Calculated properties

## orthorhombic Ca2Ni4ZnP3 (C222, #21), Se substituting for P (5-fold site), 1 in 9
optPBE-vdW results
remark: doubtful: it includes the strain energy of another functional's geometry
substitution energy E_sub: 0.1 eV

## tetragonal scheelite bismuth vanadate (I4_1/a, #88), Te substituting for vanadium, 1 in 4
B3PW91 results
remark: doubtful: a hybrid seldom loses a moment, so this one has probably kept a false state from its start
theoretical widest gap in the density of states around E_F: 1.653 eV
theoretical energy separation between the highest filled and lowest empty states: 0.000 eV
total magnetic moment per cell: 0.000 μB
largest atomic spin magnetic moment: 0.000 μB

## fluorite-type mercuric fluoride, Zn substituting for Hg, 1 in 16
r2SCAN+D3(BJ)-ATM results
substitution energy E_sub: -2.4 eV

## (11-20)-oriented rhombohedral Ir3Co surface (R-3m, #166), 6.7 Å film
BEEF-vdW results
density of states within about 0.2 eV of the Fermi energy: 1.345 states/eV per atom
spin polarisation in the vicinity of the Fermi level: -9.72 %
largest atomic spin magnetic moment: 1.829 μB

## (100)-oriented tetragonal SrAg2Te2 surface (I4/mmm, #139), 8.4 Å film
HISS results
theoretical band-gap energy: 1.2 eV

## Nb14MoRh (P4/mmm), W substituting for Nb (site 1 of 5), 1 in 28
PET-OMAD-S (machine-learned potential) results
substitution energy E_sub: 0.0 eV

## (100)-oriented tetragonal Y2ScIn2 surface (P4/mbm, #127), 3.9 Å film
PET-MAD-S 1.6 (machine-learned potential) results
surface energy: 1.4 J/m^2

## (11-20)-oriented hexagonal Ba2Ag2AsSb surface (P-6m2, #187), 9.4 Å film
r2SCAN+D3(BJ)-ATM results
surface energy: 0.8 J/m^2

## tetragonal CdSnTe2 (P4/mmm, #123)
PBEsol results
remark: doubtful
mixing energy relative to SnTe and CdTe in the Fm-3m structure: -6.698 meV per atom

## cubic Laves phase LaAl2 (Fd-3m), Sn substituting for Al, 1 in 32
HSE06 results
remark: doubtful: it includes the strain energy of another functional's geometry
substitution energy E_sub: -0.2 eV

## cubic Ra2LuSbO6 (Fm-3m, #225), Ac substituting for Ra, 1 in 8
PBEsol results
theoretical widest gap in the density of states around E_F: 2.990 eV
theoretical energy separation between the highest filled and lowest empty states: 0.000 eV

## Hf3Zr2S8Te2, Nb substituting for Zr (next to 6 S) in a sheet, 1 in 4
PBEsol results
theoretical energy separation between the highest filled and lowest empty states: 0.000 eV